Computed values

LDA predicts that rocksalt-structured MgO (biaxially strained (111) film, ε = +1%, space group R-3m) (remark: not checked against measurements) has an energy cost of straining the stress-free cell of 4.7 meV per formula unit and a mean biaxial stress (negative if compressive) of 4.1 GPa.
ωB97X-D3(BJ) gives gaseous InH3⁻ (doublet, anion of: indium trihydride) a Hirshfeld charge q(In) of -0.29 e, a charge on each hydrogen atom by Hirshfeld partitioning of -0.24 e, a Hirshfeld spin population on the In atom of 0.85 and a Hirshfeld N_α − N_β for each H atom of 0.05.
r²SCAN gives cobalt diffusion by exchange with a vacancy in elemental ruthenium (space group P63/mmc) (replacing ruthenium, with a ruthenium-site vacancy as its partner) (remark: not checked against measurements) an activation energy for migration in three dimensions of 2.01 eV, a highest saddle-point energy for solute jumps, relative to the most stable solute–vacancy pair of 1.40 eV and a solute–vacancy binding energy (positive = attractive) of 0.11 eV.
CCSD(T)//ωB97X-D3(BJ) gives the gas-phase ion-pair formation e⁻ + CF2=C=CF2 → C3F3⁺ + F⁻ + e⁻ (parent molecule: tetrafluoroallene) (remark: not checked against measurements) a 0 K thermochemical limit for the reaction of 9.84 eV.
rev-vdW-DF2 predicts that the reaction [CoCl2]2(g) → 2 CoCl2(s) (remark: this method missed its lab check, putting depositions too far uphill) has an E_elec(products) − E_elec(reactants) of -2.24 eV, a reaction free energy at 200 °C with each gas at 1 bar of -1.00 eV, a reaction free energy at 300 °C with each gas at 1 bar of -0.76 eV and a reaction free energy at 400 °C with each gas at 1 bar of -0.52 eV.
ωB97M-V//ωB97X-D3(BJ) predicts that gaseous TaCl2Br3 (name: tribromodichlorotantalum) (remark: not checked against measurements) has a VIE of 10.31 eV, an adiabatic IE with rearrangement upon ionization of 9.41 eV, an E(neutral) − E(anion) with both at the neutral equilibrium geometry of 2.66 eV, an electron affinity E(optimized neutral) − E(optimized anion) of 2.89 eV and a first VDE of the corresponding monoanion of 3.10 eV.
r2SCAN+rVV10 gives the reaction Si-H* + HfCp(OMe)3 → Si-OMe* + HfH(C5H5)(OMe)2 (HfCp(OMe)3 = (cyclopentadienyl)trimethoxohafnium) on H-terminated Si(100)-(2×1), one H per surface dimer atom (cell footprint 1.18 nm²) (remark: the saddle covers only part of the step) a d_TS(Si–O) of the bond formed in the reaction of 2.24 Å, a d_TS(Hf–H) of the bond formed in the reaction of 2.27 Å, a Si–H separation at the saddle point for the bond that breaks of 1.54 Å, a Hf–O separation at the saddle point for the bond that breaks of 2.06 Å, a lower bound on the saddle-point imaginary frequency of 112 1/cm and a ΔE_ZPE of the transition state with respect to the isolated reactants of 0.06 eV.
PBEsol (partly with r2SCAN force constants) + T-matrix and Boltzmann transport gives gold incorporated on the gallium sublattice (AuGa) in gallium monoarsenide (charge state -2, free-carrier scattering neglected, defect concentration 1 × 10²⁰ cm⁻³) (remark: the same calculation in r2SCAN missed its lab check on dopants that give free carriers; the defect's scattering is probably a little low; from a small supercell, whose images affect the defect strongly) a defect contribution to the mean phonon scattering rate at 0.5 THz of 0.11 ns⁻¹, a defect contribution to the mean phonon scattering rate at 1 THz of 36 ns⁻¹, a defect contribution to the mean phonon scattering rate at 1.5 THz of 27 ns⁻¹, a defect contribution to the mean phonon scattering rate at 2 THz of 42 ns⁻¹, a defect contribution to the mean phonon scattering rate at 3 THz of 57 ns⁻¹ and a defect contribution to the mean phonon scattering rate at 4 THz of 26 ns⁻¹.